* rutile TiO2 (P42/mnm), Rh on Ti's site, charge +2, spin 3/2, about C2 symmetry, nucleus: O with 3 Ti at 1.94 to 1.99 Å, 3.44 Å from the atom with the most spin, mean of 2 alike: HSE06 (remark: the ground state is unsure) a_iso(¹⁷O) -1.54 MHz, electron–nuclear dipolar coupling constant T for ¹⁷O (A∥ = A_iso + 2T) -1.82 MHz, spin density integrated over the atom's Voronoi cell 0.033 electrons, PAW-sphere s spin population of the atom 0.001 electrons, Np↑ − Np↓ in the atom's PAW sphere 0.030 electrons
* amorphous phase of LaAlO3, one N2 molecule, at one cell's bottleneck, in a ring of 2 Al, 2 La and 4 O atoms, centred 1.54 Å from the nearest atom of the undisturbed glass, closest contact N to O 2.32 Å: transition-state theory on r2SCAN+rVV10 (remark: not checked against measurements; a learned potential made the glass; bonds of the glass change; a lower path may be missing; uncertain by an order of magnitude or more; a real film may be far more permeable) decimal logarithm of the permeability P (mol m⁻¹ s⁻¹ Pa⁻¹) of that simulation cell in the dilute-gas limit at 25 °C -69.0, decimal logarithm of the permeability P (mol m⁻¹ s⁻¹ Pa⁻¹) of that simulation cell in the dilute-gas limit at 200 °C -49.3, decimal logarithm of the permeability P (mol m⁻¹ s⁻¹ Pa⁻¹) of that simulation cell in the dilute-gas limit at 400 °C -39.2
* Ru (#194), Cu_Ru–S_Ru defect pair, 96-atom host supercell: RPBE on rescaled r2SCAN geometries (remark: the same calculation in r2SCAN missed its lab check on indium's pairs in Cu and Ag) binding energy Eb in the most energetically favorable arrangement identified (positive values indicate attraction) 0.370 eV
* initially adsorbate-free 4H-SiC(11-20) bearing 0.9 adsorbed HF per nm², 1.07 nm² surface cell: r2SCAN+rVV10 mean QTAIM (Bader) atomic charge in the starting surface, surface C subsequently bonded to 1 added H -2.78 e, mean QTAIM (Bader) atomic charge of surface C in the modified surface, 1 added H attached -2.20 e, average backbond length to Si before the modification for surface C bound to 1 of the added H (intact backbonds only) 1.799 Å, mean bond distance from surface C carrying 1 added H to its back-bonded Si neighbors, intact bonds, after modification 1.870 Å
* aqueous cleavage of the Si-Cl bond of Si(SiH3)3-Cl (a cluster model of silicon after a halogen's etch) by water (helped by F⁻), 3 more waters included explicitly, 1 mol dm⁻³ etchant, proceeds directly with no adduct: PBE0-D3(BJ)/SMD//B3LYP-D4 (remark: this method missed its lab check; the change with temperature is unreliable; another of the molecules may react from a side branch more easily; rough, as its top isn't a saddle) log10(k_Eyring/s⁻¹) per bond at 80 °C with 1 mol/L etchant 5.0
* wurtzite GaN (#186), (P_N–Be_i) defect complex, charge +2, atom: Be with 3 N at 1.70 Å and 6 Ga at 2.27 to 2.59 Å, part of the defect: r2SCAN ΔSCF (remark: such values missed their lab check, which had only other elements; functionals differ on Be's initial-state shifts) Be 1s initial-state CLS vs. Be_Ga (q = -1) 3.05 eV, final-state relaxation contribution to the Be 1s BE shift (reference: Be on the Ga sublattice at charge -1) -0.09 eV
* the reaction CCCHO* → CCCO* + H* on Rh(100): optB88-vdW//rev-vdW-DF2 (remark: the same calculation in rev-vdW-DF2 missed its lab check) activation energy from the adsorbed reactant 0.98 eV
* SiMe3Cl adsorbed on β-Si3N4(0001) with 6.0 Si-H and 6.0 NH per nm², coverage 0.67 per nm², intact: HSE06-D3//r2SCAN+rVV10 (remark: not checked against measurements) E_slab+ads − E_slab − E_ads,free -0.61 eV